DFT results

MACE-MPA-0 (machine-learned potential) run on hexagonal iron telluride FeTe (No. 194) (remark: not the ground state; doubtful: it relaxed to a cell whose proportions differ from the given one's by over 8%) finished: formation energy = 0.04 eV/atom
PBE run on hexagonal Co3 Ge2 Si1 Ta3 (No. 174) finished: formation energy = -0.38 eV/atom
PBE run on orthorhombic barium strontium titanium oxide Ba₂SrTi₃O₉ (No. 38) finished: formation energy = -3.14 eV/atom
rev-vdW-DF2 run on MnGeSSe (Pm) finished: formation energy = -0.32 eV/atom
SevenNet-0 (machine-learned potential) run on rhombohedral Al2 Se2 Te1 (No. 166) (remark: doubtful: it includes the strain energy of another functional's geometry) finished: formation energy = -0.68 eV/atom
PBE run on Nb2Se5 (I4/mmm) finished: formation energy = -0.33 eV/atom
PET-OMAD-S (machine-learned potential) run on cubic Ag1 Cl6 Cs1 K1 La1 (No. 216) finished: formation energy = -1.69 eV/atom
SevenNet-0 (machine-learned potential) run on InGaBN3 (I4mm) finished: formation energy = 0.32 eV/atom
LDA run on cubic indium gallium antimonide In₃GaSb₄ (No. 215) finished: formation energy = -0.09 eV/atom
r2SCAN run on normal spinel MnGa₂O₄ (remark: doubtful: it includes the strain energy of another functional's geometry) finished: formation energy = -2.10 eV/atom
LDA run on Ga4C (P-43m) finished: formation energy = 0.54 eV/atom
PBE+D3 run on trigonal indium gallium aluminum phosphide InGaAlP₃ (No. 156) finished: formation energy = -0.42 eV/atom
PBE+D4 run on rhombohedral gallium aluminum nitride Ga₅AlN₆ (No. 146) (remark: doubtful: it includes the strain energy of another functional's geometry) finished: formation energy = -0.80 eV/atom
MACE-MPA-0+D3(BJ) (machine-learned potential) run on Al2SiGeO7 (Cm) finished: formation energy = -2.77 eV/atom
LDA run on hexagonal tungsten molybdenum tantalum sulfide W₂MoTaS₈ (No. 187) (remark: doubtful: it includes the strain energy of another functional's geometry) finished: formation energy = -1.14 eV/atom
PBE+D2 run on rhombohedral Ge1 Mg1 N2 (No. 166) (remark: doubtful: it includes the strain energy of another functional's geometry) finished: formation energy = -0.47 eV/atom